| compound | symmetry | case | theory | remark | result | experimental value |
|---|---|---|---|---|---|---|
| yttrium scandium indium nitride YSc$_{2}$In$_{3}$N$_{6}$ | No. 123 | neutral Y vacancy defect (Vac$_\text{Y}$), pure-element reservoirs, 48-atom supercell | r²SCAN+rVV10 | doubtful | formation energy 9.8 eV | - |
| LaScPtNiZn$_{4}$ | No. 38 | - | PET-OMat-S (machine-learned potential) | - | shear modulus (Hill average) 25.64 GPa; Young's modulus (Hill average) 69.77 GPa; highest zone-centre vibration of the computed cell 212.6 cm⁻¹; energy of mixing from La2PtNiZn4 and Sc2PtNiZn4 in the Amm2 structure 32.59 meV/atom; Poisson's ratio (Hill average) 0.360; longitudinal speed of sound in a polycrystal 3.841 km/s | - |
| K3H2GeNO3 | P-1 | Ga substituting for Ge, 1 in 4 | HSE06 | - | lattice constant a 6.353 Å; lattice constant b 6.791 Å; lattice constant c 7.252 Å; mean distance from the doped site to its 4 nearest neighbours 1.867 Å; change in volume per atom 0.609 % | - |
| Ti$_{3}$MoRh$_{2}$ intermetallic | No. 164 | - | PBEsol | - | density of states within about 0.4 eV of the Fermi level 0.551 states/eV per atom; shear modulus (Hill average) 89.69 GPa; Young's modulus (Hill average) 235.4 GPa; elastic constant C11 321.4 GPa; elastic constant C12 148.7 GPa; elastic constant C13 156.5 GPa | - |
| HfTa5Ag2 | P-4m2 | - | r2SCAN | - | density of states within about 0.4 eV of the Fermi level 0.959 states/eV per atom; energy of mixing from Ta3Ag and Hf3Ag in the Pm-3n structure -5.350 meV/atom | - |
| MgRuIn$_{2}$ intermetallic | No. 63 | (110) surface, film thickness 9.7 Å | HSE06 | - | work function 3.6 eV | - |
| Y$_{2}$PdAu$_{3}$Al$_{4}$ intermetallic | No. 115 | Pt-for-Pd substitution (Pt$_\text{Pd}$), substitution level 1/4 | r2SCAN | - | density of states within about 0.4 eV of the Fermi level 0.437 states/eV per atom | - |
| 2H-WS$_{2}$ | - | - | SCAN0 | - | calculated widest gap near the Fermi level 2.362 eV; calculated gap between filled and empty levels 2.362 eV | band gap 1.35 eV (indirect) |
| In2Ga3Al3N8 | R3m | - | SevenNet-l3i5 (machine-learned potential) | - | shear modulus (Hill average) 92.47 GPa; Young's modulus (Hill average) 243.6 GPa; elastic constant C11 368.7 GPa; elastic constant C12 160.7 GPa; elastic constant C13 119.8 GPa; elastic constant C33 461.8 GPa | - |
| tin silicide Sn$_{2}$Si$_{5}$ | No. 12 | Bi-for-Si substitution (Bi$_\text{Si}$) (site 2 of 5), substitution level 1/30 | r2SCAN | - | substitution energy 0.7 eV | - |
| ilmenite-type ZnTiO$_{3}$ | No. 148 | Co-for-Zn substitution (Co$_\text{Zn}$), substitution level 1/8 | PBEsol+SOC | - | net spin moment of the cell 2.995 μB; largest spin moment on one atom 2.516 μB; largest orbital moment on one atom, in size 0.155 μB | - |
| calcium manganese rhodium phosphide CaMnRhP$_{2}$ | No. 119 | (100) surface, film thickness 5.9 Å | r2SCAN | doubtful: it includes the strain energy of another functional's geometry | surface energy 1.3 J/m2 | - |
| ZrSSe | Pnma | (010) surface, 7.7 Å film | HSE06 | - | mean distance to the nearest neighbour 2.494 Å; distance between the film's outermost nuclei 6.869 Å; shortest distance between two atoms 2.400 Å | - |
| barium lanthanum niobium oxide Ba$_{2}$LaNbO$_{6}$ | No. 12 | Mn-for-Nb substitution (Mn$_\text{Nb}$), substitution level 1/4 | PBEsol | - | net spin moment of the cell 2 μB; largest spin moment on one atom 1.815 μB | - |
| Mg$_{4}$Zn$_{3}$ intermetallic | No. 176 | - | MACE-MPA-0 (machine-learned potential) | without LO-TO splitting | highest zone-center phonon frequency 262 cm-1 | - |
| Ba2SnTe3 | P-3m1 | neutral Sn vacancy, 24-atom cell, from the pure elements | MACE-MPA-0 (machine-learned potential) | - | formation energy 1.5 eV | - |
| Ga$_{2}$Al$_{3}$As$_{3}$Sb$_{2}$ | No. 44 | neutral Al-on-Ga antisite defect (Al$_\text{Ga}$) (next to 4 As), pure-element reservoirs, 30-atom supercell | PBEsol | - | formation energy -0.2 eV | - |
| Ge$_{2}$BiInTe$_{5}$ | No. 156 | neutral Te vacancy defect (Vac$_\text{Te}$) (site 4 of 5), pure-element reservoirs, 36-atom supercell | r²SCAN+rVV10 | - | formation energy 1.4 eV | - |
| ceria (CeO2) | Fm-3m | (111) surface, 6.2 Å film | CHGNet 0.3.0 (machine-learned potential) | - | surface energy 0.6 J/m2 | CeO2 (Fm-3m): mean surface energy 1.16 J/m² (surface enthalpy, anhydrous surface, averaged over facets, calorimetry on nanoparticles) |
| indium gallium antimonide InGa$_{4}$Sb$_{5}$ | No. 44 | (010) surface, film thickness 10.9 Å | HSE06 | - | ionization energy 4.8 eV | - |
| Sc$_{3}$ZrPd$_{2}$ intermetallic | No. 123 | - | PET-OMat-S (machine-learned potential) | - | lowest optical phonon at the zone centre (negative if imaginary) 79.59 cm⁻¹ | - |
| Ba2AuSb | P4/mmm | - | r²SCAN-L | doubtful: it includes the strain energy of another functional's geometry | formation energy -1.0 eV/atom | - |
| Zr2Ta2MoC5 | Cm | P substituting for C (next to 6 Ta), 1 in 15 | HISS+SOC | - | density of states within about 0.4 eV of the Fermi level 0.266 states/eV per atom | - |
| MgZn$_{3}$SSe$_{3}$ | No. 156 | (11$\bar{2}$0) surface, film thickness 9.9 Å | PBEsol | - | electron affinity 3.7 eV | - |